{"compound": "monoclinic potassium tetrachloroferrate(III) (KFeCl4)", "space_group": "P21/c", "system": "(001) face, 9.7 Å film", "method": "HSEsol", "magnetic moment [μB per atom]": 0.83}
{"compound": "monoclinic In5GaP2Sb4", "space_group": "Cm", "method": "r2SCAN", "mass density [g/cm^3]": 5.366, "average distance from each atom to its closest neighbor [angstrom]": 2.622, "a [angstrom]": 19.23, "lattice constant b [angstrom]": 4.437, "c [angstrom]": 8.888, "angle β between the conventional lattice vectors a and c [degrees]": 103.3}
{"compound": "Cs2TaBr6", "space_group": "Fm-3m", "system": "(110) surface, 3.8 Å film", "method": "r2SCAN+SOC", "E_vac − EF [eV]": 3.64}
{"compound": "tetragonal InAlAsSb", "space_group": "P-4m2", "system": "neutral Sb on the Al site, 32-atom cell, from the pure elements", "method": "HSE06", "remark": "doubtful: it includes the strain energy of another functional's geometry", "formation enthalpy [eV]": 2.19}
{"compound": "Sc7NiCl12", "space_group": "R-3", "method": "r2SCAN", "a [angstrom]": 13.26, "c [angstrom]": 9.093}
{"compound": "Zr6InC", "space_group": "R-3", "method": "r2SCAN", "a [angstrom]": 8.642, "c [angstrom]": 7.815}
{"compound": "orthorhombic VCr2C2", "space_group": "Cmc21", "method": "r2SCAN", "density of states N(E) averaged over approximately EF ± 0.4 eV [states/eV per atom]": 0.715, "ΔH_mix relative to Cr3C2 (Cmcm) and V3C2 (Cmcm) [meV/atom]": -12.40}
{"compound": "In5P2AsSb2", "space_group": "Cm", "system": "Si substituting for P, 1 in 6", "method": "HSE06", "remark": "doubtful", "energy of substitution [eV]": 1.65}
{"compound": "K3Ta2PbO9", "space_group": "P-3m1", "system": "neutral Ta interstitial, 30-atom cell, from the pure elements", "method": "TM", "remark": "doubtful: it includes the strain energy of another functional's geometry", "formation enthalpy [eV]": -3.81}
{"compound": "Fe2PdB2", "space_group": "P4/mbm", "method": "SevenNet-l3i5 (machine-learned potential)", "elastic tensor component C11 [GPa]": 354.3, "elastic tensor component C12 [GPa]": 240.1, "elastic tensor component C13 [GPa]": 205.4, "elastic tensor component C33 [GPa]": 246.9, "elastic tensor component C44 [GPa]": 86.05}
{"compound": "CsNaTlSb", "space_group": "R3m", "method": "HSEsol", "theoretical electronic band gap [eV]": 0.73}
{"compound": "tetragonal InGa3As2Sb2", "space_group": "P-4m2", "method": "B1WC", "theoretical electronic band gap [eV]": 0.41}
{"compound": "cubic perovskite BaNbO3", "space_group": "Pm-3m", "system": "Cd substituting for Nb, 1 in 8", "method": "r2SCAN+SOC", "energy of substitution [eV]": 2.81}
{"compound": "BaMg2Au3", "space_group": "P4/mmm", "method": "PBEsol", "density of states N(E) averaged over approximately EF ± 0.4 eV [states/eV per atom]": 0.427}
{"compound": "Ca2AuGa", "space_group": "Fm-3m", "method": "rMS-RPBEl", "density of states N(E) averaged over approximately EF ± 0.2 eV [states/eV per atom]": 0.548, "average band velocity magnitude at EF [10⁵ m/s]": 8.211}
{"compound": "hexagonal CrCo3(0001) surface", "space_group": "P63/mmc", "system": "7.8 Å film", "method": "TM", "remark": "doubtful", "density of states N(E) averaged over approximately EF ± 0.2 eV [states/eV per atom]": 0.899, "spin polarization ratio near the Fermi energy [%]": -85.03, "largest local magnetic moment (spin contribution) [μB]": 2.478}
{"compound": "tetragonal CaAl4(100) surface", "space_group": "I4/mmm", "system": "10.7 Å film", "method": "PBEsol", "specific surface energy [J/m²]": 0.89}
{"compound": "tetragonal Sr2Pd4CuSn3", "space_group": "P-4m2", "system": "substitutional Pt on the Pd site (site 1 of 3), 1 in 16", "method": "HSE06", "energy of substitution [eV]": -0.12}
{"compound": "hexagonal Ti2InN", "space_group": "P63/mmc", "system": "substitutional Ga on the In site, 1 in 8", "method": "r2SCAN-L", "remark": "doubtful: it includes the strain energy of another functional's geometry", "energy of substitution [eV]": -0.37}
{"compound": "BaNiGe", "space_group": "Cmce", "system": "(001) surface, 3.9 Å film", "method": "HSE06", "remark": "doubtful: this k-mesh is coarse for a metal", "E_vac − E_CBM [eV]": 3.53}
{"compound": "tetragonal Si5GeSn4", "space_group": "I-4m2", "system": "substitutional P on the Si site (site 3 of 3), 1 in 15", "method": "HSE06", "remark": "doubtful: it includes the strain energy of another functional's geometry", "energy of substitution [eV]": 0.41}
{"compound": "trigonal MoRhCo2(11-20) surface", "space_group": "P3m1", "system": "5.3 Å film", "method": "SOGGA", "magnetic moment [μB per atom]": 0.89}
{"compound": "cubic Fe15Pd", "space_group": "Pm-3m", "system": "neutral H in an interstitial position, 32-atom cell", "method": "r2SCAN", "maximum host-atom displacement [angstrom]": 0.064}
{"compound": "YNiAl2", "space_group": "Cmcm", "method": "r2SCAN", "volume [Å3/atom]": 17.7}
{"compound": "rhombohedral CoCu2Al(11-20) surface", "space_group": "R3m", "system": "7.8 Å film", "method": "vdW-DF2", "magnetic moment [μB per atom]": 0.23}
{"compound": "monoclinic Ca5As4P4(010) surface", "space_group": "C2/m", "system": "18.1 Å film", "method": "r2SCAN+D3(BJ)", "IP [eV]": 3.77}
{"compound": "cubic TiRuRhIn", "space_group": "F-43m", "method": "PBEsol", "Poisson's ratio νH in the Hill approximation": 0.305, "longitudinal acoustic velocity (polycrystalline average) [km s⁻¹]": 5.773, "S-wave velocity of the polycrystalline material [km s⁻¹]": 3.059, "Debye temperature from elastic constants [K]": 411.7, "average band velocity magnitude at EF [10⁵ m/s]": 3.507}
{"compound": "Rh3Sn", "space_group": "Pm-3m", "method": "PBEsol", "volume [Å3/atom]": 14.9}
{"compound": "RbKCl2", "space_group": "Fm-3m", "system": "(110) surface, 5.4 Å film", "method": "HSE06", "theoretical direct gap Eg,dir [eV]": 5.358}
{"compound": "monoclinic Sb2Te2Se", "space_group": "Cm", "method": "PET-OMat-S+D3(BJ) (machine-learned potential)", "GH [GPa]": 18.84, "Young's modulus (Voigt–Reuss–Hill average) [GPa]": 48.24, "maximum zone-centre vibrational frequency of the computational cell [cm-1]": 179.9, "ΔH_mix relative to Sb2Te3 (R-3m) and Sb2Se3 (R-3m) [meV/atom]": 4.543, "Poisson's ratio νH in the Hill approximation": 0.280}
{"compound": "hexagonal MnAu3", "space_group": "P63/mmc", "method": "PBEsol", "remark": "not the ground state", "ΔEf [eV per atom]": -0.02}
{"compound": "monoclinic Pd2Cu2Ag3", "space_group": "Cm", "method": "r2SCAN", "average bond length from Ag to its 12 closest atoms [angstrom]": 2.776, "average bond length from Cu to its 12 closest atoms [angstrom]": 2.763}